DFT results

crystal & space group & system & method & remark & result \\
\hline
Pt$_{3}$Sn$_{4}$(001) slab & No. 12 & 5.4 Å film & DFT-PBEsol & doubtful & near-Fermi-level density of states (DOS, window half-width ≈ 0.2 eV) 0.653 states/eV per atom \\
Ti$_{3}$Rh$_{2}$Pd(110) slab & No. 123 & 6.1 Å film & DFT-r2SCAN & - & near-Fermi-level density of states (DOS, window half-width ≈ 0.2 eV) 1.024 states/eV per atom \\
Fe4Pt2Pd3 & C2/m & - & DFT-r2SCAN & - & near-Fermi-level density of states (DOS, window half-width ≈ 0.2 eV) 0.645 states/eV per atom; degree of spin polarisation around E$_{F}$ -65.20 %; maximum spin magnetic moment on a single atom 3.349 μB \\
Sc$_{6}$Zn$_{5}$Si(010) slab & No. 65 & 7.0 Å film & DFT-HSE06 & - & near-Fermi-level density of states (DOS, window half-width ≈ 0.2 eV) 0.596 states/eV per atom \\